Calculated properties

[vdW-DF2] Sr8BaLaZn2 (I4/mmm): density of states N(E) averaged over approximately E_F ± 0.4 eV = 1.482 states/eV per atom
[HSE06] CrIr₂ (Fmmm): density of states N(E) averaged over approximately E_F ± 0.4 eV = 0.646 states/eV per atom, Γ-point frequency of the computational cell's topmost phonon branch = 293.4 cm⁻¹
[HSE06] Sc6Cr2InS3 (C2/m) (remark: not the ground state): density of states N(E) averaged over approximately E_F ± 0.4 eV = 0.479 states/eV per atom, spin polarisation near the Fermi level = -2.67 %, max. atomic spin moment m_s = 4.301 Bohr magnetons
[r2SCAN] Rh2Cd3In (Fmmm): density of states N(E) averaged over approximately E_F ± 0.4 eV = 0.345 states/eV per atom, Γ-point frequency of the computational cell's topmost phonon branch = 233.7 cm⁻¹
[PBEsol] Ti₄ZrMo₃C₄ (R3m): density of states N(E) averaged over approximately E_F ± 0.4 eV = 0.847 states/eV per atom
[HSE06] Pd₄Ni (C2/m): density of states N(E) averaged over approximately E_F ± 0.4 eV = 0.479 states/eV per atom, spin polarisation near the Fermi level = -54.39 %, max. atomic spin moment m_s = 1.388 Bohr magnetons
[HSE06] Sc₂AgP₂O (C2/m): density of states N(E) averaged over approximately E_F ± 0.4 eV = 0.047 states/eV per atom
[WC] ScGaSe₂Te (Imm2): density of states N(E) averaged over approximately E_F ± 0.4 eV = 0.315 states/eV per atom, mixing enthalpy with respect to Immm Sc₂Se₂Te and Immm Ga₂Se₂Te = 72.83 meV/atom